DFT results

When the reaction Ir(CH2CHCHCH2)(Cp)* → Ir(CH2CHCHCH2)* + (Cp)* on Ir(111) precovered with 1.9 (Cp) per nm² (1.61 nm² cell) is calculated with harmonic transition-state theory on rev-vdW-DF2 (remark: this method missed its lab check on clean surfaces' barriers; the layer has a lower arrangement that the search missed; any barrier to entering the layer is left out; DFT didn't follow the whole path; may be too fast, as any rise to the separated fragments isn't counted), the base-10 logarithm of the reaction probability per incident gas molecule at 300 °C, if not blocked by the layer is -5.8.